Pd8SnAs2 in P-1, Au substituting for Pd (13-fold site), 1 in 24 by PBEsol → substitution energy E_sub 0.41 eV